Simulation summary

VMgN2 in P6_3/mmc was studied in DFT-LDA, where its net magnetization equals 0.09 μ_B/atom.